Simulation summary

## GeNi2Si, (001)-oriented film, around 12 Å in thickness, indices relative to the ordered structure's axes
PBE results
density of states within about 0.2 eV of the Fermi level: 0.452 states/eV per atom

## AlInSe3 (11-20) surface (space group No. 161), 6.6 Å thick film
PW91 results
ionization potential: 5.61 eV

## Al3GaMg2O8 (space group No. 166), neutral V_Al, 28-atom supercell, referenced to the pure elements
r2SCAN+D3(BJ) results
remark: doubtful: it includes the strain energy of another functional's geometry
formation energy: 12.74 eV

## Sb4Se3Te3 (space group No. 2), neutral Sb_Te (3-fold site), 30-atom supercell, referenced to the pure elements
PET-MAD-S 1.6 (machine-learned potential) results
remark: doubtful: it includes the strain energy of another functional's geometry
formation energy: 0.44 eV